Calculated properties

Within PET-OMAD-S (machine-learned potential), Ga4S2SeTe (Pm, no. 6) is found to have a maximum phonon frequency at Γ (simulation cell) of 354.4 cm-1.
Ta_Hf (site 1 of 2) in C2Hf3N (C2/m, no. 12) (sublattice concentration 1/15) was studied in PBEsol, where its N(E) within ~0.4 eV of EF equals 0.206 states/eV per atom.
Bi2MnTe4 (R-3m, no. 166) was studied in PBEsol, where its total magnetic moment per atom equals 0.71 μB per atom.
In_Si in La3Si2 (P4/mbm, no. 127) (sublattice concentration 1/12) was studied in LDA, where its substitution energy E_sub equals 0.72 eV.
Within optB88-vdW, ordered BaSi1.5Ge0.5 (Imm2, no. 44) (remark: doubtful: it includes the strain energy of another functional's geometry) is found to have a formation energy per atom of -0.39 eV per atom.
Se substituting for Cl in Sr2H2ClBr (P4mm) (1 in 4) was studied in PBEsol, where its a-axis lattice constant equals 4.143 Å, its lattice constant c equals 7.001 Å, its ⟨d⟩ from the doped site to its 14 NNs equals 3.317 Å and its ΔV/V (per-atom volumes) equals 0.864 %.
Within MS2, AgCoCuPd (P3m1, no. 156) is found to have a calculated Eg of 0.00 eV.
Cu_Ir in CoIr2PdSi8 (Cmmm, no. 65) (sublattice concentration 1/4) was studied in r2SCAN, where its substitution energy E_sub equals 2.11 eV.